Q: What does HSE06 give for a complex of lanthanum incorporated on the hafnium sublattice and tantalum incorporated on the hafnium sublattice in ferroelectric orthorhombic HfO₂?
A: The ε(0/+) − E_v is 0.59 eV, the E_c − ε(0/+) is 5.50 eV, the ε(-/0) − E_v is 4.80 eV, the E_c − ε(-/0) is 1.29 eV, the ε(3-/-) − E_v is 5.26 eV and the E_c − ε(3-/-) is 0.82 eV.

Q: What does HSE06 give for a complex of calcium incorporated on the zirconium sublattice and strontium incorporated on the zirconium sublattice in monoclinic O₂Zr (remark: the host may rearrange around Ca_Zr–Sr_Zr(-2))?
A: The ε(4-/2-) − E_v is 2.07 eV and the E_c − ε(4-/2-) is 3.13 eV.

Task: estimate the PBE0 result for a complex of the hafnium vacancy and hydrogen in an interstitial position in HfO₄Zr (Pc) (an ordered alloy) (remark: the host may rearrange around v_Hf–H_i(0)).
Answer: ε(-/0) − E_v 2.02 eV

Q: What does DD-RSH-CAM give for indium incorporated on the mercury sublattice in cinnabar-type HgSe (remark: further charges may be stable)?
A: The ε(0/+) − E_v is 1.47 eV and the E_c − ε(0/+) is 0.01 eV.

Q: What does HSE06 give for oxygen incorporated on the nitrogen sublattice in Ca₅N₆Si₂ (C2/m) (site 8j at 0.24 0.15 0.86) (remark: further charges may be stable)?
A: The ε(-/+) − E_v is 3.60 eV and the E_c − ε(-/+) is 0.12 eV.

Task: estimate the HSE06 result for fluorine incorporated on the oxygen sublattice in La₄O₇Se₃Si₂ (I4₁/amd) (site 32i at 0.12 0.11 0.04).
Answer: ε(-/+) − E_v 2.65 eV and E_c − ε(-/+) 0.68 eV

Task: estimate the r2SCAN+rVV10 with HSE06 band edges result for a selenium self-interstitial in rhombohedral Bi₂Se₃ (R-3m).
Answer: ε(0/2+) − E_v 0.20 eV and E_c − ε(0/2+) 0.62 eV

Task: estimate the HSE06 result for Ge on Be's site in BeCdGe2P4 (I-4) (remark: further charges may be stable).
Answer: ε(+/2+) − E_v 1.05 eV, E_c − ε(+/2+) 0.67 eV, ε(0/+) − E_v 1.32 eV and E_c − ε(0/+) 0.40 eV